crystal & space group & case & functional & remark & result \\
\hline
hybrid organosilica glass (SiCOH) with CH$_{2}$ substituted for one in four bridging oxygens (simulation cell Si$_{32}$C$_{16}$O$_{48}$H$_{32}$) & - & reaction Si-C + H2O → Si-OH + H-C of one molecule with one Si-C bond, for one 1.86 Å Si–C bond selected for low transition-state energy, attacked Si coordinated by 3 O and 1 C, leaving C by 2 H and 2 Si, at 110°, 110° and 112° to the breaking bond & PBE0-D3(BJ) on r2SCAN+rVV10 geometries & barely checked against measurements; the glass is a bond-switching model; probably about 0.2 eV too low, to judge by coupled cluster on molecules & TS energy (relative to the isolated molecule and bare glass) 1.59 eV; transition-state energy above the molecule's lowest state beside the bond 2.10 eV \\
Sr-substituted polar orthorhombic HfO$_{2}$ with Sr on 3.12% of cation sites and 1.56% of the O sites vacant to compensate it & - & film orientation (001), biaxial strain +1%, one Hf$_{31}$SrO$_{63}$ SQS, switching path: uniform, polar ↔ spacer layer swap & r2SCAN+rVV10 & not checked against measurements & polarization switching barrier 38.3 meV per formula unit; E$_{reversed}$ − E$_{initial}$ (dopants fixed in place) 17.8 meV per formula unit; switched charge density along c divided by two (P$_{s}$) 46.3 μC/cm² \\
a (100) superlattice of rutile TiO2 and ZrO2 & - & 2 and 2 cation planes in turn, stress-free, space group Pc, the ideal rutile cell's axes & DFT (LDA) & the same calculation in r2SCAN+rVV10 missed its lab check; the cell is polar, so this may be a frozen ferroelectric's response; undoped rutile TiO2 comes out much too soft & soft-mode wavenumber along a 176 cm-1; soft-mode wavenumber along b 160 cm-1; c-axis soft-mode frequency 243 cm-1; proportion of the ionic dielectric response along a arising from the soft phonon 0.18; soft-mode dielectric strength normalised to the sum over all polar phonons (E ∥ b) 0.17; relative contribution of the soft mode to the lattice dielectric constant along c 0.24 \\
amorphous indium gallium zinc oxide with an atomic ratio of In:Ga:Zn = 10:1:1 & - & O atom (bonded to 3 In; 2.89 Å from the defect) at interstitial H (charge +1; as a hydroxyl; nearest metals In at 2.5 Å, In at 2.6 Å, Zn at 2.8 Å, In at 3.1 Å and Ga at 3.3 Å) & DFT (r2SCAN) & not checked against measurements; a learned potential made the glass; without the cell's charged background, about 0.2 eV higher per unit of positive charge; with the core hole its sign may differ & O 1s binding energy shift without final-state effects, relative to the O average in the defect-free film 0.15 eV; O 1s binding energy shift without final-state effects, relative to the same atom in the absence of the defect 0.12 eV \\
F-adsorbed monolayer MoS$_{2}$ at a coverage of 5.7 F nm⁻² & - & reaction F(g) → F(surface), periodic surface cell, 1.40 nm² in area & HSE06//r2SCAN+rVV10 & not checked against measurements; a rebuilt layer, which a real surface needn't reach & mean reaction energy between zero coverage and this coverage -2.38 eV \\
InGaZnO$_{4}$ & No. 10 & v$_\text{Zn}$–H$_\text{i}$ center, Ga and Zn ordered in rows, charge 0, spin 1/2, about C1 symmetry, nucleus: Ga with 4 O at 1.82 to 1.88 Å, 2.69 Å from the atom with the most spin & DD-PBE0 on HSE06 geometries & this charge is never the stable one & Voronoi spin population of the atom -0.003 electrons \\
bond scission of adsorbed SiH$_{2}$CH$_{3}$ that gives SiHCH$_{3}$* and H* on copper (111) & - & - & rev-vdW-DF2 & - & Si-H bond length in the transition state (breaking bond) 2.16 Å; ν$_{imag}$ of the transition state (magnitude, slab frozen) 533 cm-1; net adsorbate charge at the transition state from Bader analysis 0.04 e; ZPE(TS) − ZPE(reactant state) -0.08 eV \\
initially bare CoSi2(111), ending in a Si-Co-Si trilayer, after adsorbing 12.8 F per nm² & - & removal of one surface atom as CoF3(g), periodic surface cell, 1.10 nm² in area & RPBE//r2SCAN+rVV10 & not checked against measurements; a rebuilt layer, which a real surface needn't reach; an upper bound & lowest removal energy found among the sites, with any ligands supplied by the surface 5.62 eV \\
gas-phase dissociative electron attachment e⁻ + Rh(CNMe) → Rh + CNMe⁻ (as loosely held pieces) & - & CNMe: methyl isocyanide & PBE0-D3(BJ)//ωB97X-D3(BJ) & not checked against measurements; a ground state's spin is unsure; an atom's spin-orbit lowering may be too small & thermochemical onset at 0 K 2.46 eV \\
W_Se–V_Se complex with both defects in the same Se plane of free-standing monolayer 2H-WSe$_{2}$ & - & - & dielectric-dependent range-separated hybrid r2SCAN & such values missed their lab check & ε(0/-) − E$_{v}$ 1.84 eV; E$_{c}$ − ε(0/-) 0.73 eV; position of the 0/-1 defect transition level relative to E$_{vac}$ -3.92 eV \\
CH3CH(CH3)CH2CH(CH3)CH3 adsorbed on Ru(10-11) & - & - & detailed balance with unit sticking on rev-vdW-DF2 & this method missed its lab check on binding energies & log10(k$_{d}$/s⁻¹) for desorption at 200 °C 8.4; log10(k$_{d}$/s⁻¹) for desorption at 300 °C 9.9; log10(k$_{d}$/s⁻¹) for desorption at 400 °C 10.8 \\
reaction Ir(Me-amd)(CO)* → Ir(CO)* + Me-amd* on Al/Ir-terminated IrAl(110) & - & Me-amd: N,N'-dimethylacetamidinate & harmonic transition-state theory on optB88-vdW//rev-vdW-DF2 & the same calculation in rev-vdW-DF2 missed its lab check on barriers & log₁₀ of the forward rate constant k$_{f}$ (s⁻¹) at 200 °C 8.0; log₁₀ of the forward rate constant k$_{f}$ (s⁻¹) at 300 °C 8.9; log₁₀ of the forward rate constant k$_{f}$ (s⁻¹) at 400 °C 9.5; log10 of the reverse rate coefficient in s⁻¹ per surface site at 300 °C, for unit coverages of the reacting species 12.0 \\